First-principles data

| crystal | symmetry | system | theory | remark | result |
|---|---|---|---|---|---|
| Co-Cu-Al compound Co₃Cu₄Al | P3m1 | Pt_Co center (site 2 of 3), Pt doping level: 16.7% | DFT (LDA) | - | density of states within about 0.4 eV of the Fermi level 0.757 states/eV per atom; spin polarisation near the Fermi level -49.65 %; net spin moment of the cell 8.069 μB; largest spin moment on one atom 1.633 μB |
| Zr-Ti-Co compound ZrTi₄Co | P4/mmm | W_Zr center, substituted fraction x = 1/4 | DFT-r2SCAN | doubtful | substitution energy 0.7 eV |
| SrPb2Te3 | P-3m1 | (11-20) surface, 9.2 Å film | DFT-PBEsol | - | ionization potential 4.6 eV |
| ruthenium nickel silicide (RuNi₄Si₁₀) | C2/m | Pd_Ni center (site 2 of 2), substituted fraction x = 1/12 | DFT-r2SCAN | - | lattice constant a 6.647 Å; lattice constant b 3.846 Å; lattice constant c 16.04 Å; mean distance from the doped site to its 8 nearest neighbours 2.462 Å; change in volume per atom 1.489 % |
| Mn-Pd-Ga compound MnPdGa₂ | P4/mmm | (110)-oriented surface, thickness t = 3.9 Å | PBEsol+DMFT | - | largest lasting moment of a d shell in the paramagnet 3.356 μB; largest instantaneous moment of a d shell 3.536 μB |
| Mg-Ni-Ga compound MgNi₄Ga₃ | R3̄m | Al_Ga center (8-fold site), substituted fraction x = 1/12 | DFT-HSE06 | - | density of states within about 0.4 eV of the Fermi level 0.300 states/eV per atom |
| BaPbHgO₂Br₂ | Cm | - | HISS+SOC | - | calculated smallest direct gap 4.119 eV |
| Ba-Sr-Ca compound Ba₃Sr₂Ca | Cmmm | - | DFT-HSE06 | - | density of states within about 0.4 eV of the Fermi level 1.274 states/eV per atom |